PBEsol on HSE06 geometries predicts that the magnesium–fluorine complex (Mg_Hf–F_O) in HfZrO4 (Pc, monoclinic) (polar orthorhombic phase, Hf and Zr in alternate (001) planes, charge 0, spin 1/2, on the O site with 1 Hf and 2 Zr at a mean 2.11 Å, about C1 symmetry, nucleus: Zr with 7 O at 2.01 to 2.27 Å, 2.27 Å from the atom with the most spin) (remark: this charge is never the stable one; the isotropic part lacks core polarization) has an axial ⁹¹Zr hyperfine coupling b (A∥ = a + 2b) of 0.35 MHz.

DD-PBE0 on HSE06 geometries predicts that the yttrium–silicon complex (Y_Zr–Si_Zr) in monoclinic ZrO2 (P2_1/c, monoclinic) (charge 0, spin 1/2, about C1 symmetry, nucleus: Zr with 7 O at 2.03 to 2.28 Å, 4.24 Å from the atom with the most spin) (remark: a lower, rearranged state exists; the isotropic part lacks core polarization) has an axial ⁹¹Zr hyperfine coupling b (A∥ = a + 2b) of -6.02 MHz.